Formula; System; Theory; Remark; Result
HfI4 on amorphous SiO2 with 4.1 Si-CH3 groups/nm²; adsorbed as the whole molecule, 0.69 per square nanometre; ωB97M-V//r2SCAN+rVV10; "not checked against measurements; one small patch, and a learned potential made the glass; at best metastable, as a reacted form is lower in r2SCAN+rVV10"; energy of adsorption, negative when adsorption is favorable -1.10 eV
AsH3/a-Al2O3 with 7.2 surface OH groups per nm²; adsorbed as the whole molecule, 0.90 per square nanometre; r2SCAN+rVV10; "not checked against measurements; one small patch, and a learned potential made the glass; the surface is metastable, as it has a lower form"; energy of adsorption, negative when adsorption is favorable -0.40 eV
CF2 on the bare GaN(10-10) surface; adsorbed as the whole molecule, 1.01 per square nanometre; rev-vdW-DF2//r2SCAN+rVV10; "not checked against measurements; a bond of the surface opens"; energy of adsorption, negative when adsorption is favorable -2.54 eV
SiHCl3 adsorbed on Mo(111); -; r2SCAN+rVV10//rev-vdW-DF2; "the same calculation in rev-vdW-DF2 missed its lab check; some starts fell apart, so it may be short-lived"; "E_ad (negative = bound) -0.84 eV; formation energy E_f with respect to gaseous HCl, SiH4 and H2 -3.37 eV"
SiFI3 adsorbed on Si-terminated PtSi(011) (axes b < a < c); -; rev-vdW-DF2; "this method missed its lab check; a pose with a barely broken bond is lower; some starts fell apart, so it may be short-lived"; "E_ad (negative = bound) -0.64 eV; E_f (vs. HF(g), SiH4(g), HI(g), H2(g)) -3.80 eV"
NMe3 adsorbed on bare NiSi(010), in the setting Pnma, whose b is the shortest axis; adsorbed as the whole molecule, 0.89 per square nanometre; vdW-DF2; "not checked against measurements; the thin slab distorts"; energy of adsorption, negative when adsorption is favorable -0.94 eV
phenol adsorbed on bare Si(100), with buckled dimers (p(2×2)); adsorbed as the whole molecule, 0.85 per square nanometre; ωB97M-V//r2SCAN+rVV10; the same calculation in r2SCAN+rVV10 missed its lab check; energy of adsorption, negative when adsorption is favorable -1.96 eV
N2 on F-terminated wurtzite ZnO(10-10), 11.9 F per nm²; adsorbed as the whole molecule, 0.75 per square nanometre; ωB97M-V//r2SCAN+rVV10; "not checked against measurements; the surface is metastable, as it has a lower form"; energy of adsorption, negative when adsorption is favorable -0.18 eV
NF3 on the fluorinated (001) surface of monoclinic HfO2 carrying 7.6 bridging F atoms per nm²; adsorbed as the whole molecule, 0.95 per square nanometre; ωB97M-V//r2SCAN+rVV10; "not checked against measurements; one of several forms of this termination; the surface is metastable, as it has a lower form; at best metastable, as a reacted form is lower in r2SCAN+rVV10"; energy of adsorption, negative when adsorption is favorable -0.52 eV
SiH3OC(CH3)(CHC(CH3)(O)) adsorbed on Pt(111); -; optB88-vdW//rev-vdW-DF2; "the same calculation in rev-vdW-DF2 missed its lab check; a lower, chelated state may have been missed"; "E_ad (negative = bound) -1.25 eV; E_f (vs. CH4(g), H2O(g), SiH4(g), H2(g)) 3.74 eV"
Rh(EtCp)(cod) adsorbed on Rh(111) precovered with 1.3 (EtCp) per nm²; 1.57 nm² cell, cod: 1,5-cyclooctadiene; optB88-vdW//rev-vdW-DF2; the same calculation in rev-vdW-DF2 missed its lab check on clean surfaces; "E_ad (negative = bound) -1.48 eV; coverage-induced change in adsorption energy from the clean surface (positive if weaker) 0.14 eV"
CHF3 adsorbed on bare β-Si3N4(0001); coverage 0.67 per nm², intact; ωB97M-V//r2SCAN+rVV10; "not checked against measurements; the surface is metastable, as it has a lower form; at best metastable, as a reacted form is lower in r2SCAN+rVV10"; energy of adsorption, negative when adsorption is favorable -0.94 eV
Co(EtCp)2 adsorbed on Co(0001); -; optB88-vdW//rev-vdW-DF2; the same calculation in rev-vdW-DF2 missed its lab check; "E_ad (negative = bound) -1.83 eV; formation energy, ΔE_form, using solid Co, CH4 gas and H2 gas as references 12.66 eV"
iPrOH adsorbed on bare cubic TaN(100), distorted; adsorbed as the whole molecule, 0.65 per square nanometre; r2SCAN+rVV10; "this method missed its lab check; the thin slab distorts; the surface is metastable, as it has a lower form"; energy of adsorption, negative when adsorption is favorable -1.36 eV
BuSH adsorbed on bare CoSi2(111), ending in a Si-Co-Si trilayer; adsorbed as the whole molecule, 0.91 per square nanometre; r2SCAN+rVV10; not checked against measurements; energy of adsorption, negative when adsorption is favorable -1.29 eV
clean monoclinic ZrO2(-111) substrate after Cl2 adsorption; adsorbed as the whole molecule, 0.75 per square nanometre; rev-vdW-DF2//r2SCAN+rVV10; "not checked against measurements; at best metastable, as a reacted form is lower in r2SCAN+rVV10"; energy of adsorption, negative when adsorption is favorable -0.66 eV
acetic acid adsorbed on 4H-SiC(0001), with one H on each top Si atom; adsorbed as the whole molecule, 1.02 per square nanometre; HSE06-D3//r2SCAN+rVV10; not checked against measurements; energy of adsorption, negative when adsorption is favorable -0.28 eV
Al(C2H5)3 on the Al/Co-terminated (110) surface of CoAl; -; optB88-vdW//rev-vdW-DF2; "the same calculation in rev-vdW-DF2 missed its lab check; some starts fell apart, so it may be short-lived"; "E_ad (negative = bound) -1.68 eV; formation energy, ΔE_form, using solid Al, CH4 gas and H2 gas as references 2.52 eV"
OH on the fluorinated rutile SnO2(110) surface carrying 4.7 terminal and 4.7 bridging F atoms per nm²; adsorbed as the whole molecule, 0.78 per square nanometre; RPBE-D3//r2SCAN+rVV10; "not checked against measurements; depends on the slab's thickness"; energy of adsorption, negative when adsorption is favorable -0.27 eV
atomic H adsorbed on bare tetragonal W2N(001), of the β-Mo2N type; coverage 0.68 per nm²; rev-vdW-DF2; "the same calculation in r2SCAN+rVV10 missed its lab check; the surface is metastable, as it has a lower form"; "energy of adsorption, negative when adsorption is favorable -3.02 eV; E_ads (vs. ½ H2) -0.59 eV"
CH3CH(CH3)CH3/Ru(0001); -; optB88-vdW//rev-vdW-DF2; the same calculation in rev-vdW-DF2 missed its lab check; "E_ad (negative = bound) -0.62 eV; energy of formation from CH4(g) and H2(g) 1.28 eV"
AlCl3 adsorption complex on clean Cu(110); adsorbed as the whole molecule, 0.93 per square nanometre; vdW-DF2; "the same calculation in r2SCAN+rVV10 missed its lab check; counts from the monomer, though the vapour can be largely dimers"; energy of adsorption, negative when adsorption is favorable -1.09 eV
Zr(NMe2)4 adsorbed on bare Ir(111); adsorbed as the whole molecule, 0.98 per square nanometre; vdW-DF2; the same calculation in r2SCAN+rVV10 missed its lab check; energy of adsorption, negative when adsorption is favorable -2.29 eV
CH2F2 adsorption complex on Si0.5Ge0.5(100)-(2x1) at an hydrogen coverage of one atom per dimer atom; adsorbed as the whole molecule, 0.82 per square nanometre; HSE06-D3//r2SCAN+rVV10; "not checked against measurements; one random arrangement of the alloy"; energy of adsorption, negative when adsorption is favorable -0.19 eV